Calculations on Cu4Zn4AsP3 (P-43m) with r2SCAN+rVV10 yield a volume of 15.1 Å³/atom.
With rev-vdW-DF2, we obtain for gamma-GeTe (Pnma) (+6.75% shear strain between [001] and [010]) (remark: doubtful) a computed band gap of 0.28 eV. In the lab, unstrained GeTe (amorphous) shows an optical gap of 0.7 eV (298 K, Tauc extrapolation, optical absorption).
Calculations on WMoCuAl5 (No. 123) ((001) plane strained biaxially by -0.8%) with PBE yield an energy relative to the unstrained cell of 2.495 meV/atom.
Calculations on Ca2CuNiO6 (No. 123) with PBEsol yield a volume of 10.4 Å³/atom.
Calculations on CaTl2Si2 (No. 99) ((110) plane strained biaxially by -0.5%) with revPBE+D3(BJ) yield an energy relative to the unstrained cell of 0.301 meV/atom and a mean in-plane stress, positive in tension of -0.345 GPa.
Calculations on Mn3Fe3Pb2 (P-6m2) with PET-OMat-S (machine-learned potential) yield a formation energy of 0.34 eV/atom.
With r2SCAN+D3(BJ), we obtain for ordered MgGe0.5Sn0.5O3 (No. 9) ((100) plane strained biaxially by +1.5%) a hole mass (harmonic mean over directions) of 4.529 m_e.
With PBEsol, we obtain for ordered W0.5Mo0.5N (No. 25) (+1.5% [010] uniaxial strain) a lowest optical phonon at the zone centre (negative if imaginary) of 92.59 cm⁻¹.